Simulation summary

With PBEsol ΔSCF on r2SCAN+rVV10 geometries, we obtain for a Cl atom (in Cl5Si2; bonded to Si; Cl-Si 2.08 Å) of reacted Si2Cl6 (split into Cl5Si2 (on Cu) and Cl (on Cu)) on pristine Cu(100) (coverage 0.99 per nm²) (remark: its lab check passed, but had no case like this; other products may be lower) a Cl 2p3/2 core-level binding energy (CLBE, Fermi-level reference, aligned to one measured peak) of 199.71 eV.